{"compound": "half-Heusler ZrRuTe", "system": "+2.4% uniaxial strain along [111]", "method": "N12", "remark": "without LO-TO splitting", "highest optical phonon frequency at Γ [1/cm]": 222}
{"compound": "Ga₂NAs", "space_group": "P3m1", "system": "-1% biaxial strain in the (0001) plane", "method": "DFT-PBEsol", "phonon-limited in-plane resistivity ρab at room temperature [μΩ·cm]": 31.23, "300 K lattice-scattering resistivity along c [μΩ·cm]": 55.55, "λep": 0.283, "electronic mean free path ℓ at room temperature [nm]": 12.39}
{"compound": "RhAlCl₆", "space_group": "C2", "method": "rVV10", "Voigt–Reuss–Hill shear modulus [GPa]": 13.66, "Young's modulus (Voigt–Reuss–Hill average) [GPa]": 34.81, "VRH Poisson's ratio": 0.275}
{"compound": "CsNO3", "space_group": "R3m", "method": "DFT-HSE06", "calculated minimum direct band gap [eV]": 5.274}
{"compound": "AgPtCuAl", "space_group": "Pmmm", "method": "DFT-HSE06", "lowest Γ-point phonon frequency excluding acoustic modes (imaginary reported as negative) [1/cm]": 86.15}
{"compound": "RuPSe", "space_group": "P2₁/c", "system": "+2.25% biaxial strain in the (001) plane, other dimensions held", "method": "DFT-PBEsol", "ΔE vs. the undeformed cell [meV per atom]": 21.30, "average in-plane normal stress (+ tensile, − compressive) [GPa]": 8.935}
{"compound": "ordered Sr₀.₇₅Ca₀.₂₅Br₂", "space_group": "I4/mmm", "system": "+3% uniaxial strain along [001]", "method": "B1WC", "calculated band gap Eg [eV]": 4.96}
{"compound": "TiPtAl", "space_group": "P6₃/mmc", "system": "+2.4% uniaxial strain along [11-20]", "method": "r2SCAN+SOC", "D(E) averaged from about 0.2 eV below to about 0.2 eV above EF [states/eV per atom]": 0.612}
{"compound": "Ti₃TaIn₂C₂", "space_group": "P3m1", "method": "DFT-PBEsol", "remark": "without LO-TO splitting", "highest optical phonon frequency at Γ [1/cm]": 667}
{"compound": "Cu2ZnBr4", "space_group": "P-42m", "system": "at 3 GPa", "method": "HISS", "calculated band gap Eg [eV]": 3.52}
{"compound": "W2TiS5Te", "space_group": "Cm", "method": "r2SCAN+D3(BJ)", "E_form [eV/atom]": -0.96}
{"compound": "MgCuAl", "space_group": "I4mm", "method": "DFT-PBEsol", "C13 [GPa]": 67.56, "C33 [GPa]": 91.85, "C44 [GPa]": 39.95, "direction-averaged Drude plasma frequency [eV]": 7.746, "Drude ħω_p (ab-plane component) [eV]": 7.480, "c-axis unscreened plasma energy [eV]": 8.251}
{"compound": "Lu₃Zr", "space_group": "Pm3̄m", "method": "DFT-HSE06", "cell volume per atom [Å3/atom]": 28.1}
{"compound": "Pt₄Al₃GaGe₄", "space_group": "P4̄3m", "method": "DFT-PBEsol", "E_form [eV/atom]": -0.63}
{"compound": "InAl₃PAs₃", "space_group": "Pmm2", "method": "DFT-r2SCAN", "maximum first-shell bond length around arsenic [Å]": 2.604}
{"compound": "SrCa₅S₆", "space_group": "C2/m", "method": "DFT-r2SCAN", "cell volume per atom [Å3/atom]": 23.9}